Crystal; Space group; System; Theory; Remark; Largest shift of a host atom [Å]
hexagonal Ni6Zn2Ge; No. 189; neutral O at an interstitial site (O_i), 27-atom cell; DFT (r2SCAN); -; 0.288
hexagonal Zr4InN3; No. 194; neutral In self-interstitial (In_i), 48-atom cell; DFT (r2SCAN); -; 0.706
triclinic CaMg11Pd; No. 2; neutral He at an interstitial site (He_i), 26-atom cell; DFT (r2SCAN); -; 0.335
triclinic Si8Ge3Sn5; No. 1; neutral missing Si atom (V_Si) (site 6 of 8), 32-atom cell; DFT (r2SCAN); -; 2.140
orthorhombic ZnSbI; No. 63; neutral Zn self-interstitial (Zn_i), 30-atom cell; r2SCAN+D3(BJ); -; 0.466
tetragonal Mg4RhCu3; No. 123; neutral H at an interstitial site (H_i), 32-atom cell; DFT (r2SCAN); -; 0.171
Mn2VPO7; Cm; neutral Li interstitial, 33-atom cell; hybrid DFT (HSE06); -; 0.879
monoclinic Mn3TeO8; No. 3; neutral O self-interstitial (O_i), 24-atom cell; DFT (r2SCAN); -; 0.720
tetragonal Ga4AlP4As; No. 82; neutral F at an interstitial site (F_i), 30-atom cell; DFT (r2SCAN); -; 0.107
trigonal BaOsCoO6; No. 149; neutral Co self-interstitial (Co_i), 27-atom cell; DFT (r2SCAN); -; 0.364
orthorhombic Pb3SnSSe3; No. 38; neutral Se self-interstitial (Se_i), 32-atom cell; hybrid DFT (HSE06); doubtful: the cells may differ in a second way, such as a distortion that only some of them made, so their differences needn't come from the stated change; 1.610
BaTi2AlO6; Cm; neutral H interstitial, 30-atom cell; DFT (r2SCAN); -; 0.207
tetragonal Sr2Cu6As5; No. 139; neutral Sr self-interstitial (Sr_i), 26-atom cell; DFT (r2SCAN); -; 0.299
GaBNP; Pmc21; neutral P vacancy, 32-atom cell; DFT (r2SCAN); -; 0.409
MgZn4Se4Te; Cm; neutral Li interstitial, 30-atom cell; DFT (r2SCAN); -; 0.221
triclinic KCr3O8; No. 2; neutral missing O atom (V_O) (site 1 of 3), 36-atom cell; hybrid DFT (HSE06); -; 0.374
trigonal Hf4TaSe5Te5; No. 156; neutral missing Te atom (V_Te) (site 3 of 5), 45-atom cell; r2SCAN+D3(BJ); doubtful: the cells may differ in a second way, such as a distortion that only some of them made, so their differences needn't come from the stated change; 0.530
monoclinic In3NP2; No. 8; neutral missing In atom (V_In) (site 4 of 6), 36-atom cell; DFT (r2SCAN); -; 2.406
hexagonal Zr6MnIn2; No. 189; neutral Zr self-interstitial (Zr_i), 27-atom cell; DFT (r2SCAN); -; 0.567
cubic Co7Al; No. 225; neutral B at an interstitial site (B_i), 32-atom cell; DFT (r2SCAN); -; 0.274
monoclinic Sr2CaPt7Si2; No. 12; neutral missing Pt atom (V_Pt) (site 2 of 3), 36-atom cell; DFT (r2SCAN); -; 0.103
orthorhombic Y3MoC3; No. 63; neutral missing C atom (V_C) (site 2 of 2), 28-atom cell; DFT (r2SCAN); -; 0.114
tetragonal Pd2AuSn; No. 123; neutral O at an interstitial site (O_i), 32-atom cell; DFT (r2SCAN); -; 0.326
rhombohedral BaMgPdZn; No. 160; neutral Pd self-interstitial (Pd_i), 32-atom cell; DFT (r2SCAN); -; 1.036
rhombohedral La3Pd4; No. 148; neutral O at an interstitial site (O_i), 28-atom cell; DFT (r2SCAN); -; 0.239
trigonal TiPt3Se8; No. 164; neutral F at an interstitial site (F_i), 36-atom cell; r2SCAN+D3(BJ); -; 0.473
tetragonal Rb2MgZnF6; No. 123; neutral Mg self-interstitial (Mg_i), 30-atom cell; DFT (r2SCAN); -; 3.976
In3GaSb4; Pmm2; neutral Sb interstitial, 32-atom cell; DFT (r2SCAN); -; 2.077
tetragonal Ca2CoPt3Si4; No. 115; neutral Ca self-interstitial (Ca_i), 30-atom cell; DFT (r2SCAN); -; 2.745
orthorhombic La3Ti4O12; No. 38; neutral H at an interstitial site (H_i), 38-atom cell; DFT (r2SCAN); -; 0.452
VCoSi; R-3m; neutral H interstitial, 24-atom cell; DFT (r2SCAN); -; 0.089
monoclinic ScHf3Te8; No. 12; neutral N at an interstitial site (N_i), 24-atom cell; r2SCAN+D3(BJ); -; 0.578